DFT results

Task: estimate the LAK on r2SCAN geometries result for Tl-doped SiGe (F-43m, 3.7×10²⁰ cm⁻³, 1.56% of Ge sites substituted) (ordered alloy, neutral dopants in a periodic supercell, undoped r2SCAN lattice parameters, without SOC) (remark: the same calculation in HSE06 missed its lab check).
Answer: computed change in the band gap (undoped host with as many holes in jellium) 0.007 eV, optical effective mass (undoped host with as many holes in jellium) 0.314 m_e and unscreened plasma energy (undoped host with as many holes in jellium) 1.27 eV

Q: What does HISS give for the nitrogen-on-oxygen substitutional defect in InGaZnO4 (amorphous, 3 K/ps cooling) (O site, d(O–Ga) = 1.84, 1.86 Å and d(O–In) = 2.20 Å in the pristine structure, EF = E_CBM, chemical potentials from ½N2 and ½O2) (remark: a learned potential made the glass; not checked against measurements, and a related check on crystals missed; one site in one model)?
A: The formation energy (charge -1) is 3.27 eV.

Task: estimate the PBEsol on rescaled r2SCAN geometries result for a freestanding (110) thin film (t = 1.09 nm) of Ir (iridium) [Fm-3m, No. 225] (thickness: 8 atomic layers, adsorbate: Cl (ordered, top side only), coverage: 9.5 atoms/nm²) (remark: this method missed its lab check on elements' work functions).
Answer: work function (mean of the top and bottom faces) 5.33 eV

Task: estimate the a mean-field microkinetic model on optB88-vdW//rev-vdW-DF2 (worse than guessing on published processes) result for thermal ALD of Ru on Ru(0001) from Ru(tmm)(CO)3, then H2O (doses: 10 Pa for 2 s then 100 Pa for 10 s, with 5 s purges, tmm: trimethylenemethane) (remark: this model missed its lab check; the model has no sink for the precursor's carbon, so any that stays limits growth; no sign that the precursor is stable).
Answer: highest temperature of the ALD window (scanned from 50 to 400 °C) 350 °C

Task: estimate the ωB97M-V//r2SCAN+rVV10 result for MoO2Cl2 adsorbed on a full inhibitor layer of pivalic acid (bound by tBuCOOH + OH* → C5H9O2* + H2O; 2.8 per nm²), less one molecule per cell, on a-SiO2 with an OH site density of 4.1 sites/nm² (1.45 nm² supercell) (remark: not checked against measurements; one patch of a glass that a learned potential made; the slab has a lower form).
Answer: molecular adsorption energy (negative if bound) -0.71 eV

Q: What does rev-vdW-DF2//r2SCAN+rVV10 give for adsorption structure of BH3 on bare, non-hydroxylated m-ZrO2(-111) (undissociated, 0.75 molecules/nm²) (remark: not checked against measurements; counts from the monomer, though the vapour can be largely dimers)?
A: The adsorption energy (negative if bound) is -2.21 eV.

Q: What does HSE give for a C vacancy near the interface of SiO2 on 4H-SiC(11-20) (0.8 Å into the 4H-SiC from interface 2, at a site bonded to 1 O + 3 Si) (remark: one site in one model)?
A: The net spin moment (charge state -4) is 0.00 μB and the shortest distance across the vacancy, O-Si (charge state -4) is 1.80 Å.

Q: What does ωB97M-V//ωB97X-D3(BJ) give for the dissociation of BCl3⁻ into BCl2 and Cl⁻ in the gas phase (remark: not checked against measurements)?
A: The dissociation energy at 0 K is 1.99 eV.

Q: What does r2SCAN ΔSCF on HSE06 geometries give for an Al atom (bonded to 5 O at 1.83 to 1.91 Å; 4.2 Å into the amorphous Al2O3 from the interface at the Ga face (0001) of Al0.25Ga0.75N) in a stack of Al2O3 on Al0.25Ga0.75N(0001) (remark: atoms' shifts narrowly missed their lab check; one small model of the interface; the glass has partly ordered; the frozen core made Al's shifts 12% off in test molecules; includes this model's interface dipole)?
A: The core-level Al 2p binding-energy shift (relative to the mean line inside the Al0.25Ga0.75N) is 1.04 eV.

Task: estimate the ωB97M-V/SMD//B3LYP-D4 with 12 explicit outer waters plus a DLPNO-CCSD(T) correction found without them result for the dissociation of [Pt(OH)(H2O)3]⁺ into [Pt(OH)2(H2O)2] and H⁺ in aqueous solution (remark: the same calculation in ωB97M-V/SMD missed its lab check; the method's mean absolute error on like measurements is 1.9 log units).
Answer: pKa at 25 °C 4.9

Q: What does r2SCAN+rVV10 give for an isolated slab with 8 metal-atom layers built from bulk P42/nmc Hf0.5Zr0.5O2 in the (101) orientation (indexed on a 3.6 × 3.6 × 5.2 Å cell, Hf and Zr in alternate planes, in-plane lattice relaxed, with areas as cut, bare) (remark: not checked against measurements)?
A: The surface energy (mean of both faces) is 1.40 J/m2, the energy relative to the bulk monoclinic (P21/c) phase is 341.0 meV per cation, the energy of the crystal that it was cut from relative to the bulk monoclinic (P21/c) phase is 94.9 meV per cation and the magnitude of the difference between its faces' vacuum levels is 0.25 eV.

Task: estimate the r2SCAN+rVV10//rev-vdW-DF2 result for MoO(HCl)(NH)Cl2 adsorbed on Mo/N-terminated β-Mo2N(001) (remark: the same calculation in rev-vdW-DF2 missed its lab check; some starts fell apart, so it may be short-lived).
Answer: formation energy (against Mo(s), HCl(g), NH3(g), H2O(g) and H2(g)) -6.00 eV

Task: estimate the ωB97X-D3(BJ) result for the transition state of the gas-phase ligand exchange Co(CH2CHCH2)(CO)3 + Si2H6 → CoH(CO)3 + CH2CHCH2SiH2SiH3 (singlet path) (remark: a structure keeps a stray imaginary mode).
Answer: Co-C distance (breaking bond) 2.30 Å, Co-C Mayer bond order (breaking bond) 0.37, Si-H distance (breaking bond) 2.66 Å, Si-H Mayer bond order (breaking bond) 0.03, Co-H distance (forming bond) 1.48 Å and Co-H Mayer bond order (forming bond) 0.75

Task: estimate the HSE06-D3(BJ)//r2SCAN+rVV10 result for the reaction Ru(dmbd)(CO)2* + H2 → Ru(dmbd)(CO)2(H2) (which leaves the surface) on OH-terminated amorphous HfO2 (6.7 groups/nm²) bearing Ru(dmbd)(CO)2* formed from Ru(dmbd)(CO)3 by CO elimination (1.19 nm² supercell) (remark: not checked against measurements; one patch of a glass that a learned potential made; the precursor's own reaction is doubtful; the reference surface relaxed to a lower form).
Answer: reaction energy (from the separated reactants to the adsorbed products) -0.30 eV, reaction energy (from the separated reactants to the separated products) 0.93 eV and desorption energy of the gaseous product 1.23 eV

Task: estimate the RPBE result for Cl substituting for Si at the (112)[1-10] Σ3 symmetric tilt grain boundary in fluorite-type CoSi2 (solute coverage of one atom per 1.04 nm²) (remark: not checked against measurements; the fracture surfaces are metastable).
Answer: Rice-Wang change in the work of separation per solute atom (negative if embrittling) (solute left where the cleavage finds it) -2.52 eV

Q: What does rev-vdW-DF2 give for the reaction Ni(Cp)* → Ni* + (Cp)* on Ni/Si-terminated NiSi(111) (remark: this method missed its lab check)?
A: The activation barrier from the adsorbed reactant is 1.06 eV.

Task: estimate the HSE result for tetragonal (P42/nmc) ZrO2 with Nd on 12.5% of the cation sites and compensating vacancies on 3.12% of the O sites (stress-free, one quasi-random Zr28Nd4O62 cell) (remark: not checked against measurements; 4f levels left out).
Answer: computed band gap (counting any defect levels) 5.51 eV

Q: What does optB88-vdW//rev-vdW-DF2 give for the reaction Rh(acac)* + O* → Rh* + CH3C(O)2CHC(CH3)O* on Rh(211) (acac: acetylacetonate) (remark: the same calculation in rev-vdW-DF2 missed its lab check)?
A: The activation barrier from the separately adsorbed reactants is 1.58 eV.

Q: What does HSE06 on r2SCAN+rVV10 geometries give for scandium-doped wurtzite AlN (50% of cation sites) ((0001) epitaxial film, -3% biaxial strain, alloy modeled by one Al24Sc24N48 SQS, polarization reversal of 48 formula units along the lowest path found without constraints)?
A: The computed band gap (at the transition state) is 3.92 eV.

Task: estimate the scalar-relativistic PBE0 result for an isolated pair of neutral Ar and Sb atoms (lowest electronic state found, head-on collision, by centre-of-mass energy) (remark: not checked against measurements).
Answer: distance of closest approach (at 1000 eV) 0.595 Å and distance of closest approach (at 3000 eV) 0.4011 Å

Q: What does GGA-PBEsol give for wurtzite Al0.67Sc0.33N with Ga on 16.7% of the cation sites ((0001) film at +3% biaxial strain, one quasi-random Al24Sc16Ga8N48 cell, lowest unconstrained path found for polarization reversal in 48 formula units) (remark: not checked against measurements)?
A: The switching barrier is 45.0 meV per formula unit.

Q: What does RPBE on r2SCAN geometries give for an Pt atom inserted into amorphous Pd78Cu6Si16 (inserted into the largest voids, then relaxed, average over sites) (remark: not checked against measurements; a learned potential made the glass; other atoms move most in some hops)?
A: The solution energy at the easiest hop's saddle (against bulk Pt) is 1.06 eV.

Task: estimate the GGA-PBEsol result for oxygen atoms inserted at random interstitial positions in W (wolfram) [Im-3m, No. 229] (3.0 for every 100 atomic sites of the perfect crystal).
Answer: root-mean-square displacement of the atoms from their lattice sites 0.08 Å, largest principal strain against the perfect crystal at equal volume (in any cell, uncertain by up to 2 points) 0.4 % and mean number of W neighbors of an interstitial 4.1

Task: estimate the ωB97M-V/C-PCM//B3LYP-D4 result for acid hydrolysis of the Si–O bond in the SiO2 cluster model Si(OSiH3)(OH)2-OSiH3 by aqueous H3O⁺ (3 added explicit waters, c(etchant) = 1 mol/L, along the associative path) (remark: this method missed its lab check; probably too high, as the hydronium must stay beside the bond).
Answer: Gibbs energy barrier at 25 °C (largest rise from the reactants or any minimum reached first) 90.9 kJ/mol and log10 of the Eyring rate per bond in s⁻¹ (25 °C, 1 mol/L of etchant) -3.1

Task: estimate the r2SCAN+rVV10 result for the NH2 adsorption complex on an isolated two-dimensional WS2 single layer (undissociated, 0.72 molecules/nm²).
Answer: shortest nonbonded distance from adsorbate N to surface S 2.90 Å and largest change in N-H bond length on adsorption 0.001 Å

Task: estimate the ωB97M-V//ωB97X-D3(BJ) result for the exit-channel complex of the protolysis Rh(CH2CHCH2)(CO)2(g) + HI(g) → RhI(CO)2(g) + CH3CHCH2(g) (in the singlet electronic state) (remark: not checked against measurements).
Answer: enthalpy at 298 K relative to the separated reactants -118.3 kJ/mol

Q: What does r2SCAN+rVV10 give for the reaction GeH2* → GeH* + H* (decomposition of an adsorbed fragment; the group's H moves to a surface Si atom that is bonded to its site) bridging neighbouring atoms of two dimers in one row (Si and Si) on otherwise clean Si(001)-2×1 (2.36 nm² cell)?
A: The zero-point correction to the activation barrier is -0.09 eV.

Task: estimate the HSE06 ΔSCF on r2SCAN geometries result for a hydroxyl's O at interstitial H (charge +1) in amorphous In-Ga oxide (In:Ga = 2:1) (remark: a learned potential made the glass; some sites include a lasting rearrangement of the glass).
Answer: scatter (1σ) of the core-level O 1s binding-energy shift (over 8 sites) 0.35 eV

Task: estimate the r2SCAN+rVV10 result for the reaction P-O + HCl → P-Cl + H-O of one molecule with one P-O bond in P2O5-SiO2 glass with an atomic ratio Si:P of 8:1 (model composition Si32P4O74) (P–O scission at a site chosen as representative, 1.57 Å bond, target P bound to 4 O, leaving-group O shared by 1 P and 1 Si with a bridging angle of 134°) (remark: barely checked against measurements; the glass is a bond-switching model; probably about 0.2 eV too low, to judge by coupled cluster on molecules).
Answer: transition-state energy (relative to the free gas and the empty glass) 2.15 eV and activation barrier (from the molecule's lowest state beside the bond) 2.59 eV

Task: estimate the LAK on r2SCAN geometries result for a Ga atom (bonded to 4 O; 3.26 Å from the defect) at interstitial H (charge +1; as a hydroxyl; nearest metals Ga at 2.3 Å, Ga at 2.5 Å, Ga at 2.5 Å, In at 2.6 Å and Zn at 3.0 Å) in amorphous phase of In-Ga-Zn-O with 2:2:1 cation stoichiometry (remark: such values missed their lab check; a learned potential made the glass).
Answer: quadrupole coupling C_Q of ⁷¹Ga 26.1 MHz

Task: estimate the r2SCAN+rVV10 on rev-vdW-DF2 geometries result for an ordered monolayer of the thiol C12H26S (R-SH → RS* + ½ H2, R = dodecyl) on (111) face of bare copper (1-molecule cell, 3.64 molecules/nm²) (remark: not checked against measurements).
Answer: work function of the uncoated surface 4.95 eV

Task: estimate the r²SCAN result for zinc blende Al0.83Sc0.17N with O on 12.5% of the anion sites and compensating vacancies on 4.17% of the cation sites (stress-free, one quasi-random Al38Sc8N42O6 cell) (remark: not checked against measurements).
Answer: energy relative to the wurtzite phase 70.1 meV per formula unit